Computed values

Task: estimate the r²SCAN+rVV10//rev-vdW-DF2 result for ring-C6 adsorbed on Al/Sc-terminated Al3Sc(111) (ring-C6: a ring of bare carbon atoms) (remark: the same calculation in rev-vdW-DF2 missed its lab check).
Answer: E_form using CH4 gas and H2 gas as references 10.58 eV

Q: What does LDA on rescaled PBEsol geometries give for Pb(111) surface (Fm-3m, #225) (unreconstructed) (remark: not checked against measurements)?
A: The work function φ is 4.05 eV.
Experimentally, it has a work function of 4.05 eV (single crystal, (111) face, angle-resolved photoemission).

Task: estimate the r²SCAN with HSE06 band edges result for indium on the carbon site (In(C)) in 3C-SiC (F-43m, #216) (remark: an unsure finite-size correction; this method missed its lab check).
Answer: transition level ε(3+/2+) measured from the VBM 0.56 eV and transition level ε(3+/2+) measured down from the CBM 1.67 eV

Q: What does DLPNO-CCSD(T)/CBS//B3LYP-D4 plus ωB97M-V/SMD solvation give for the transformation of H2O plus Si(OH)(OSiH3)(NHSiH3)2 into SiH3(OH) plus Si(OH)2(NHSiH3)2 under aqueous conditions (undissociated molecules at 1 mol/L in pure water, no explicit solvent) (remark: checked against only a few measurements)?
A: The free energy of reaction ΔGr (T = 25 °C) is 9.5 kJ/mol.

Q: What does r²SCAN+rVV10 with HSE06 band edges give for fluorine on the selenium site (F(Se)) in Ge4Se3S (P-1, #2) (an ordered alloy, on the 2i site with 3 Ge neighbours at a mean 2.57 Å) (remark: this method missed its lab check)?
A: The most positive stable charge state is 1 e and the minimum stable charge state is -1 e.

Task: estimate the HSE06 on r²SCAN+rVV10 geometries result for boron-doped AlN, hexagonal BN-like polymorph with planarity enforced, 16.7% cation-site doping (stress-free, one quasi-random Al40B8N48 cell) (remark: not checked against measurements).
Answer: energy relative to the wurtzite phase 299.1 meV per formula unit

Task: estimate the rev-vdW-DF2 result for the bond-breaking step HCOOH* → COOH* + hydrogen adatom on rhodium (111) with a preadsorbed CH2CHCH2 density of 3.0 nm⁻² (1.01 nm² cell) (remark: this method missed its lab check on clean surfaces' barriers; any barrier to entering the layer is left out).
Answer: ETS relative to the gas-phase reactant -0.27 eV

Task: estimate the r²SCAN+rVV10 result for a C atom (in CH3Al; bonded to 3 H and Al) of reacted AlHMe2 (split into CH4Al (on Ru) and CH3 (on Ru)) on bare Ru(0001) surface (coverage 0.99 per nm²) (remark: other products may be lower).
Answer: C–H bond length 1.09 Å, C–Al bond length 1.95 Å and height above the topmost non-hydrogen atom of the adsorbate-free surface 3.9 Å

Task: estimate the r²SCAN result for an O atom (bonded to 1 In and 2 Ga; 3.55 Å from the defect) at interstitial H (charge -1; as a hydroxyl; nearest metals Zn at 2.4 Å, Zn at 2.5 Å, Ga at 2.8 Å, Ga at 2.9 Å and Zn at 2.9 Å) in amorphous In-Ga-Zn oxide (In:Ga:Zn = 1:3:6) (remark: such values missed their lab check; a learned potential made the glass; it may ionize in a larger cell; metals trap two of the electrons, and in HSE06 such forms are almost never as stable as charge +1).
Answer: oxygen-17 quadrupolar coupling C_Q 6.27 MHz and asymmetry parameter of the nuclear quadrupole interaction 0.04

Task: estimate the r²SCAN+rVV10//rev-vdW-DF2 result for the surface reaction CH3CHCH2_ads → CH2CHCH2_ads + H_ads on single-crystal Mo(321) (remark: the same calculation in rev-vdW-DF2 missed its lab check).
Answer: forward activation barrier from the adsorbed reactant 0.35 eV and ETS relative to the gas-phase reactant -1.70 eV

Q: What does r²SCAN+rVV10 give for a C atom (bonded to O and 2 C) of intact adsorbed acetone on bare Ir(111) surface (coverage 0.98 per nm²)?
A: The C–O bond length is 1.24 Å, the minimum C–C bond length is 1.48 Å, the longest C-C bond distance is 1.49 Å and the height above the topmost non-hydrogen atom of the adsorbate-free surface is 3.2 Å.

Q: What does r²SCAN give for a Ga atom (bonded to 4 O at 1.80 to 1.90 Å) in InGaZnO4 (amorphous) (defect-free, quenched sample 8) (remark: such values missed their lab check; a learned potential made the glass)?
A: The gallium-71 quadrupolar coupling C_Q is 22.6 MHz and the asymmetry parameter of the nuclear quadrupole interaction is 0.52.

Task: estimate the PBE0-D3(BJ) result for the gas-phase reaction Al(NMe2)(OH)2 → Al(NMe2)(OH) + OH.
Answer: length of the Al-O bond to the dissociating ligand before dissociation 1.695 Å, total WMBO to the leaving ligand 0.79, inverse compliance constant of the breaking bond 395 N/m, net Bader charge on the leaving group in the reactant -0.85 e and electronic dissociation energy to frozen fragments 524 kJ/mol

Task: estimate the r²SCAN+rVV10 on rev-vdW-DF2 geometries result for an ordered monolayer of the carboxylic acid C12H24O3 (R-COOH → RCOO* + H*, R = 11-hydroxyundecyl, H* on a surface anion) on bare α-Al2O3(0001) (3.41 molecules per nm², 2 per cell) (remark: this kind of calculation missed its lab check; such changes were mostly too negative).
Answer: surface-dipole contribution to the work function change on coating (vacuum-level step, no band bending) -1.31 eV

Task: estimate the HSE06 on r²SCAN+rVV10 geometries result for polar o-ZrO2 with 6.25% of the cations replaced by Gd and 1.56% of the O sites left vacant as compensation ((111) film at -2% biaxial strain, one quasi-random Zr30Gd2O63 cell, lowest unconstrained path found for polarization reversal in 32 formula units) (remark: the polar phase is strongly distorted; 4f levels left out).
Answer: calculated E_gap (at the transition state) 5.31 eV

Task: estimate the ωB97X-D3(BJ) result for the gas-phase reaction SiCl(CH3)3 + SiF(OH)(OSiH3)2 → Si(CH3)3(OSiF(OSiH3)2) + HCl (second reactant: a molecular model of a silanol beside a fluoride; surface modeled: silica).
Answer: entropy change of the reaction at 298 K and 1 bar -43.4 J/(mol K) and ZPE contribution to the enthalpy of reaction -7.8 kJ/mol

Q: What does r²SCAN + SOC + Boltzmann transport with a constant mean free path give for K6ZnBi5 (Pmmn, #59) (r2SCAN structure, axes a < c < b) (remark: the same calculation in r2SCAN missed its lab check; without dispersion, so weakly bound layers or chains may lie too far apart; its Fermi surface is small, so slight doping could change this greatly; the mean Hall coefficient's sign depends on the scattering that is assumed; so anisotropic that a polycrystal's value can lie far from the mean; numerically unsure, as it hardly conducts in one direction)?
A: The Hall carrier density at 295 K from the absolute value of the average Hall coefficient is 0.0105 ×10²² cm⁻³.

Task: estimate the G0W0@r²SCAN + r²SCAN relaxation energies result for copper on the zirconium site (Cu(Zr)) in HfZrO4 (P2_1, #4) (an ordered alloy) (remark: less sure for a partly filled d or f shell; the carriers may be the host's own; a charge may not be stable; the host's gap may be too narrow; not converged with the cell's size; not checked against measurements).
Answer: transition level ε(3+/2+) measured from the VBM 0.44 eV

Q: What does rev-vdW-DF2 give for Mo(NH3)Cl2 adsorbed on Mo/N-terminated β-Mo2N(001) (remark: this method missed its lab check)?
A: The formation energy relative to Mo(s), HCl(g), NH3(g) and H2(g) is -3.90 eV.

Q: What does RPBE on r²SCAN geometries give for vacancy-assisted ruthenium migration in Cu (Fm-3m, #225) (on Cu's site, paired with a vacancy of Cu)?
A: The μ(Ru) at the transition state is 0.35 μ_B.

Q: What does LAK on r²SCAN geometries give for an O atom (bonded to 3 In at 2.03 to 2.09 Å) in amorphous In-Ga-Zn oxide (In:Ga:Zn = 5:1:6) (defect-free, quenched sample 4) (remark: such values missed their lab check; a learned potential made the glass)?
A: The oxygen-17 quadrupolar coupling C_Q is 3.16 MHz.

Q: What does HSE give for As on O's site in β-Ga2O3 (C2/m) (on the O site with 3 Ga neighbours at a mean 1.91 Å, net spin 0 μB at charge +1 and 1 μB at charge 0, in a metastable form at charge +1) (remark: a lower electronic state was found; one charge is never the lowest (negative U); one vibration describes it poorly; such values missed their lab check)?
A: The Huang–Rhys factor S for relaxation in charge state +1 from the geometry of charge state 0 is 35, the effective phonon energy at charge +1, +1/0 configuration coordinate is 45 meV and the effective phonon energy at charge 0, +1/0 configuration coordinate is 39 meV.

Task: estimate the PBE0-D3(BJ) result for the gas-phase reaction AlH2F → AlH + HF.
Answer: absolute wavenumber of the transition state's imaginary normal mode 1276 1/cm, r‡(Al···H), breaking 1.733 Å, r‡(Al···F), breaking 1.928 Å and RTS(F-H) for bond formation 1.186 Å

Q: What does B3LYP-D4/C-PCM with 12 explicit outer waters give for the monocation [Fe(C5H7O2)(H2O)4]⁺ in water solution (octahedral, quintet, ligand bound by 2 carbonyl O; ligand, in any protonation state: acetylacetonate)?
A: The mean bond length from Fe to the ligand's carbonyl O is 2.080 Å, the mean Fe–O(aqua) distance is 2.189 Å, the number of hydrogen bonds donated to outer-sphere water molecules is 8 and the number of hydrogen bonds donated to the solute by outer-shell water molecules is 5.

Task: estimate the r²SCAN+rVV10 result for AlN (wurtzite), La content 16.7% of cation sites ((0001) film at +1% biaxial strain, one quasi-random Al40La8N48 cell) (remark: not checked against measurements).
Answer: a lattice parameter 3.278 Å and lattice constant c 5.156 Å

Q: What does RPBE//rev-vdW-DF2 give for CH3Cl/t-MoSi2(112) (Si-terminated) (remark: the same calculation in rev-vdW-DF2 missed its lab check)?
A: The adsorption energy ΔE_ads (exothermic negative) is 0.07 eV and the formation energy E_f with respect to gaseous CH4, HCl and H2 is 1.00 eV.

Task: estimate the r²SCAN ΔSCF on r²SCAN+rVV10 geometries result for a surface W atom (bonded to 10 W, and to O of the adsorbate; 0.1 Å above the adsorbate-free surface's top heavy atom; one of 2 alike) beside the adsorbed product of the step MoO2Cl* → MoO2* + Cl* (earlier: MoO2Cl2 dissociates at its bond to Cl) on bare W(110) surface (coverage 0.88 per nm²) (remark: its lab check passed, but had no case like this; the product may have lower forms).
Answer: EB(W 4f7/2) (EF = 0, calibrated to one experimental line) 31.42 eV, XPS chemical shift of W 4f7/2 from the substrate component 0.03 eV, W 4f7/2 CLS in the initial-state approximation, relative to the substrate peak 0.17 eV and final-state relaxation term in BE(W 4f7/2) − BE(substrate W 4f7/2) -0.14 eV

Task: estimate the r²SCAN ΔSCF on r²SCAN+rVV10 geometries result for a Si atom (bonded to H and 3 N) of gaseous tris(dimethylamino)silane (SiH(NMe2)3) (isolated molecule).
Answer: vacuum-referenced Si 2p3/2 core-level binding energy calibrated against one experimental peak 106.16 eV, shift in Si 2p3/2 core ionisation energy relative to silicon attached to 4 H in SiH4 gas -0.94 eV, Si 2p3/2 binding-energy shift excluding final-state relaxation, relative to Si coordinated to 4 H in gaseous SiH4 -0.31 eV and Si 2p3/2 BE shift due to final-state effects, referenced to Si with 4 bonded H neighbors in SiH4 vapor -0.63 eV

Task: estimate the HSE06 ΔSCF on r²SCAN+rVV10 geometries result for an Al atom (in C2H6Al; bonded to 2 C, and to 2 Si of the surface) of reacted AlMe3 (split into C2H6Al (on Si) and CH3 (on Si)) on bare Si(100) slab with p(2×2) dimer buckling (coverage 0.85 per nm²) (remark: its lab check passed, but had no case like this; its calibration, in a metal, may not carry over; other products may be lower).
Answer: Al 2p3/2 core ionization energy (relative to the vacuum level of the surface with no adsorbate, calibrated using one experimental peak) 77.23 eV

Task: estimate the transition-state theory on optB88-vdW//r²SCAN+rVV10 result for the reaction O-H* + HfCl4 → O-HfCl3* + HCl at a full inhibitor layer of aniline (bound by aniline + OH* → C6H6N* + H2O; 2.3 per nm²) on hydroxylated (-111) surface of monoclinic ZrO2, with 4.5 bridging OH groups per nm² (1.33 nm² cell, gas at 10 Pa) (remark: not checked against measurements; an unconfirmed saddle; with estimated vibrations).
Answer: log10 of the reactive uptake coefficient at 250 °C 0.0

Q: What does ωB97M-V//ωB97X-D3(BJ) give for the gas-phase dissociative ionization e⁻ + SiF2ClI → SiFClI + F⁺ + 2 e⁻ (remark: not checked against measurements)?
A: The reaction threshold energy from thermochemistry at 0 K is 24.05 eV.

Q: What does r²SCAN give for the phosphorus-oxygen pair (P(Si)–O(N)) in beta-Si3N4 (charge -2, on the N site with 3 Si at 1.73 Å) (remark: such values missed their lab check; the frozen core may make Si's shifts 10 to 20% too large)?
A: The initial-state Si 2p ΔBE referenced to the defect-free host (1 atom, distance to defect center 2.8 Å, algebraic minimum over 2 nonequivalent sites at that distance) is -1.53 eV, the initial-state Si 2p core-level binding energy shift relative to the pristine crystal for an atom 2.8 Å from the defect center (higher value of 2 inequivalent site types at that distance) is -0.61 eV, the initial-state ΔBE(Si 2p) w.r.t. perfect crystal (one atom at r = 3.0 Å from defect center, 3rd highest value of 3 site types at this r) is -1.84 eV, the initial-state Si 2p core-level binding energy shift relative to the pristine crystal for an atom 3.0 Å from the defect center (2nd highest value among 3 inequivalent site types at that distance) is -1.27 eV, the Si 2p binding energy shift from the defect-free crystal in the initial-state approximation, for one atom 3.0 Å from the defect centre (highest value of 3 site types at this distance) is -0.61 eV and the initial-state Si 2p core-level binding energy shift relative to the pristine crystal for an atom 3.2 Å from the defect center is -1.00 eV.